First-principles data

PBE predicts that InAl5As6 (P-3m1) has a DOS within ~0.4 eV of EF of 0.292 states/eV per atom.
PBEsol predicts that a substitutional Si impurity at the Al site (Si_Al) (site 3 of 3) in GaAl3O6 (gallium aluminum oxide) (R3) (16.7% Si doping) (remark: doubtful) has a net spin magnetisation per cell of 0.439 μB and a largest local magnetic moment (spin contribution) of 0.188 μB.
PBE+rVV10L gives a substitutional Sn impurity at the Bi site (Sn_Bi) in a sheet of BiSbSeTe2 (substitution level 1/4) (remark: doubtful) a work function Φ of 4.93 eV.
PBEsol gives the (100) facet of NaZnSb (sodium zinc antimonide) (P4/nmm) (film thickness 11.0 Å) a surface energy per unit area of 0.43 J/m².